DFT results

In5PAs4 [I-4] by PET-OMAD-S (machine-learned potential) → formation energy -0.20 eV atom⁻¹
MgSc2SiO6 [R3, No. 146] by RPA@r²SCAN → formation energy -3.38 eV atom⁻¹
Ti4InO2S [P-6m2, No. 187] by DFT (LDA) (remark: doubtful: it includes the strain energy of another functional's geometry) → formation energy -1.86 eV atom⁻¹
Ti2TaSn [Cmcm, No. 63] by MS0 → formation energy -0.34 eV atom⁻¹
AgInGa4Te2S2Se4 [P2, No. 3] by r²SCAN+D4 → formation energy -0.59 eV atom⁻¹
Co2SiGe2 [P-3m1, No. 164] by hybrid DFT (HSE06) → formation energy 0.02 eV atom⁻¹
niobium digermanide [I4/mmm, No. 139] by rev-vdW-DF2 → formation energy -0.28 eV atom⁻¹; vs lab value: NbGe2 (P6222): formation enthalpy -20.8 kcal/mol (298 K)
Cd3PCl3 [Pm, No. 6] by BEEF-vdW → formation energy -0.82 eV atom⁻¹
TaW2VP4 [C2, No. 5] by hybrid DFT (HSE06) (remark: doubtful: it includes the strain energy of another functional's geometry) → formation energy -0.75 eV atom⁻¹
Cr8Al3B [P422, No. 89] by BLYP (remark: doubtful: it includes the strain energy of another functional's geometry) → formation energy 0.25 eV atom⁻¹
Hf2V3Ni [R-3m, No. 166] by vdW-DF2 → formation energy -0.17 eV atom⁻¹
Pb2TeSe6 [C2/m, No. 12] by vdW-DF-cx (remark: doubtful: it includes the strain energy of another functional's geometry) → formation energy -0.14 eV atom⁻¹
SnGeSi2O8 [Cmm2] by hybrid DFT (HSE06) → formation energy -2.13 eV atom⁻¹
W3VCN [Imm2, No. 44] by DFT (PBEsol) → formation energy -0.32 eV atom⁻¹
Na2GaI3 [Immm] by DFT (PBEsol) → formation energy -1.09 eV atom⁻¹
BeCd2ZnTe4 [I-4, No. 82] by PET-MAD-S 1.6 (machine-learned potential) → formation energy -0.56 eV atom⁻¹
MgSn2S3 [Immm] by DFT (PBEsol) → formation energy -0.75 eV atom⁻¹
Ti3MoGa2 [P4/mmm] by DFT (PBEsol) → formation energy -0.43 eV atom⁻¹
Ti4GaC2As [P-6m2, No. 187] by DFT (PBEsol) → formation energy -0.90 eV atom⁻¹
BaSiSe3 [C2/m, No. 12] by DFT (LDA) → formation energy -1.12 eV atom⁻¹
NaLaLiInCl6 [R3, No. 146] by rev-vdW-DF2 → formation energy -1.97 eV atom⁻¹
vacancy-ordered double perovskite caesium hexachlorogermanate by MS2 (remark: doubtful: it includes the strain energy of another functional's geometry) → formation energy -1.57 eV atom⁻¹; vs lab value: formation enthalpy -1451 kJ/mol (single crystal, 298 K)
HgSc4As4Se [R3m, No. 160] by rSCAN (remark: doubtful: it includes the strain energy of another functional's geometry) → formation energy -0.96 eV atom⁻¹
KRbZrClI3Br2 [P1] by r²SCAN+rVV10 (remark: doubtful: it includes the strain energy of another functional's geometry) → formation energy -1.88 eV atom⁻¹
NiPtBr6 [R-3, No. 148] by DFT (r2SCAN) (remark: not the ground state) → formation energy -0.51 eV atom⁻¹
BaMoS4 [I41/a, No. 88] by WC (remark: doubtful: it includes the strain energy of another functional's geometry) → formation energy -0.99 eV atom⁻¹
AgGa3As2S2 [P-4m2, No. 115] by MS2 (remark: doubtful: it includes the strain energy of another functional's geometry) → formation energy -0.38 eV atom⁻¹
Al6AsSb5 [Pmm2, No. 25] by rev-vdW-DF2 (remark: doubtful: it includes the strain energy of another functional's geometry) → formation energy -0.21 eV atom⁻¹
Sn5GeAs6 [Cm, No. 8] by r²SCAN+D3(BJ) → formation energy -0.07 eV atom⁻¹
KAcPH [P4/nmm, No. 129] by DFT (PBEsol) → formation energy -0.68 eV atom⁻¹
LiIr2 [Fd-3m, No. 227] by DFT (r2SCAN) → formation energy 0.09 eV atom⁻¹
GeMoCSn [P-4m2, No. 115] by r²SCAN+rVV10 → formation energy 0.68 eV atom⁻¹